First-principles data

## a-In–Ga–Zn–O with cation ratio In:Ga:Zn = 1:3:6, Zn atom (with a share of the trapped electrons; neighbours O at 2.03, 2.06 and 2.07 Å; nearest metal Ga at 2.56 Å; 1.42 Å from the defect) at an O vacancy (charge 0; the missing O was bonded to 1 Ga and 3 Zn; nearest metals Zn at 1.4 Å, Ga at 1.6 Å, Zn at 2.4 Å, Zn at 2.6 Å and Zn at 3.3 Å)
r²SCAN ΔSCF results
remark: not checked against measurements; a learned potential made the glass; includes a lasting rearrangement of the glass
Zn 2p core-level shift (CLS) from the mean Zn binding energy in the pristine film: 0.01 eV

## indium interstitial in amorphous CaMgSi2O6, EF halfway between the valence and conduction band edges
HSE06 on r²SCAN geometries results
remark: not checked against measurements; a learned potential made the glass
charge state with the lowest formation energy: 1 e

## 6L MoS2 (AbA/BcB/CaC/AbA/CaC/BcB), stacking written from the bottom layer up, anion sites capitalized
LDA results
remark: not checked against measurements; the LDA lacks long-range dispersion
interlayer binding energy per van der Waals gap: 12.57 meV/Å^2

## Ta2AlC (P63/mmc), Rh migration by the vacancy mechanism, on Al's site, paired with a vacancy of Al
optB86b-vdW on r²SCAN geometries results
remark: the same calculation in r2SCAN missed its lab check
diffusion activation energy at constant vacancy concentration: 0.85 eV

## low-cristobalite SiO2(101) (single-silanol coverage: 4.9 nm⁻²), band of the O-H stretch of hydrogen-bonded OH bonded to Si (one mode per cell) at the reacting site before the step O-MoCl4* + SiH4 → O-MoHCl3* + SiH3Cl (earlier: MoCl5 binds at O-H and loses Cl as HCl), computational cell 1.6 nm² in area
r²SCAN+rVV10 results
remark: not checked against measurements
IIR per cell (E ⊥ surface): 70 km/mol

## a-In–Ga–Zn–O with cation ratio In:Ga:Zn = 3:2:1, O atom (of a hydroxyl; neighbours Ga at 1.93 Å (which has 4 O), In at 2.33 Å (6 O), In at 2.60 Å (6 O); H at 0.973 Å; 0.97 Å from the defect) at interstitial H (charge +1; as a hydroxyl; nearest metals Ga at 2.4 Å, Zn at 2.7 Å, In at 2.7 Å, Ga at 2.8 Å and In at 3.2 Å)
r2SCAN results
remark: such values missed their lab check; a learned potential made the glass
¹⁷O QCC (C_Q): -5.93 MHz
η (EFG): 0.77

## amorphous HfO2 slab, bare before O was replaced by 2 F at 2.5 per nm², recoil ejection of HfF from the surface, outward-normal kick to the whole HfF group incl. shared ligands, 3 Hf-O, 3 Hf-F and 1 F-Hf bonds to the surface, Hf 2.83 Å below the highest atom, 1.19 nm² cell, 0 K, one trajectory, 17.96 eV recoil, departing fragment = kicked atoms plus ligands that stayed on them, minus any that broke away
r²SCAN molecular dynamics results
remark: may be off, as the trajectory didn't conserve energy well; a learned potential made the glass
normal kinetic energy of the departing fragment at 151.44 fs: 2.02 eV
normal kinetic energy of the departing fragment at 198.04 fs: 0.93 eV
normal kinetic energy of the departing fragment at 262.64 fs: 1.01 eV
normal kinetic energy of the departing fragment at 310.01 fs: 1.39 eV
normal kinetic energy of the departing fragment at 361.48 fs: 0.57 eV

## ZnO (P63mc), wurtzite structure, in hydrostatic tension
r2SCAN results
separation of the zinc–oxygen neighbours most extended by the load under a mean linear strain of 10%: 2.182 Å
separation of the zinc–oxygen neighbours most extended by the load under a mean linear strain of 10.2%: 2.241 Å

## Cl dissociation step Mo((CH3)3CN)2Cl2* → Mo((CH3)3CN)2Cl* + Cl* on molybdenum(110) at an Zn precoverage of 14.3 nm⁻², slab area 1.75 × 10⁻¹⁴ cm² per cell
harmonic transition-state theory on r²SCAN+rVV10//rev-vdW-DF2 results
remark: the same calculation in rev-vdW-DF2 missed its lab check on clean surfaces' barriers; an adsorbed state may be short-lived; may be too fast, as any rise to the separated fragments isn't counted
lg(k_fwd/s⁻¹) at 200 °C: 12.2
lg(k_fwd/s⁻¹) at 300 °C: 12.3
lg(k_fwd/s⁻¹) at 400 °C: 12.3

## reaction Si2Cl6* → SiCl2SiCl3* + Cl* on Si-terminated IrSi(011) (axes b < a < c) precovered with 7.6 Cl per nm², slab area 1.57 × 10⁻¹⁴ cm² per cell
harmonic transition-state theory on r²SCAN+rVV10//rev-vdW-DF2 results
remark: the same calculation in rev-vdW-DF2 missed its lab check on clean surfaces' barriers; the layer rearranges into a higher form than its reference, and a lower one may exist; may be too fast, as any rise to the separated fragments isn't counted
lg(k_fwd/s⁻¹) at 200 °C: -14.6
lg(k_fwd/s⁻¹) at 300 °C: -10.1
lg(k_fwd/s⁻¹) at 400 °C: -6.9
log10 of the reactive sticking probability at 300 °C, assuming no blocking by the layer: -23.4

## cobalt interstitial in amorphous ZrO2, defect charge +1, EF at mid-gap, mean over cells (lowest-energy site in each)
r2SCAN results
remark: not checked against measurements; a learned potential made the glass
E_sol (ref. bulk Co): 0.30 eV
incorporation energy relative to an isolated Co atom: -4.33 eV

## gaseous C16H48SeSi8 (SMILES C[Si](C)(C)[Si]1([Si](C)(C)C)[Se][Si]([Si](C)(C)C)([Si](C)(C)C)[Si](C)(C)[Si]1(C)C), from the crystal with space group P2/c, Z = 2 per primitive cell
rev-vdW-DF2 results
total dipole moment: 1.76 D
d_avg(Se–Si): 2.349 Å
d_avg(Si–C): 1.892 Å
mean Si-Si bond length: 2.359 Å